Simulation summary

Ga_Hf near the a-HfO2/a-InGa3Zn2O8 interface, 1.5 Å into the amorphous HfO2 from interface 2, at a site bonded to 6 O by HISS (remark: one site in one model; involves a charge at which the stack's own anions bond to each other; the same calculation in HSE06 missed its lab check) -> trap energy ET − EV for the +1/-1 transition, with respect to the a-InGa3Zn2O8 valence band 1.85 eV
β-Si3N4 [P63/m, no. 176], complex of a Hf-for-Si substitution and the O interstitial, charge -1, spin 1/2, about C1 symmetry, nucleus: N with 2 Si at 1.70 to 1.78 Å and 1 Hf at 2.08 Å, 2.06 Å from the atom with the most spin by HSE06 hybrid DFT (remark: this charge is never the stable one) -> ¹⁴N isotropic hyperfine coupling constant 14.8 MHz, nitrogen-14 anisotropic hyperfine parameter (A∥ − a)/2 25.7 MHz, e²Qq/h (¹⁴N) 1.88 MHz, asymmetry of the EFG tensor 0.79, site spin magnetisation (Voronoi-cell integration) 0.466 electrons, s-projected spin magnetization within the atom's PAW sphere 0.012 electrons
adsorbed Si2Cl6 on iPr-dad-precovered (0.6 nm⁻²) Ni/Si-terminated NiSi(111), 1.54 nm² cell, iPr-dad: 1,4-diisopropyl-1,4-diazabutadiene by r2SCAN+rVV10//rev-vdW-DF2 (remark: the same calculation in rev-vdW-DF2 missed its lab check on clean surfaces; the clean surface's cell may differ in width) -> ΔΔE_ads vs. clean surface (positive = weaker binding) -0.10 eV
amorphous In-Ga-O with In:Ga = 1:2, O atom (bonded to 2 In and 1 Ga; 2.47 Å from the defect) at an O vacancy (charge 0; the missing O was bonded to 3 In and 1 Ga; nearest metals In at 1.7 Å, Ga at 2.1 Å, In at 2.3 Å, In at 2.4 Å and Ga at 3.0 Å) by r2SCAN meta-GGA (remark: such values missed their lab check; a learned potential made the glass) -> C_Q(¹⁷O) 6.42 MHz, asymmetry ηQ of the quadrupole coupling tensor 0.46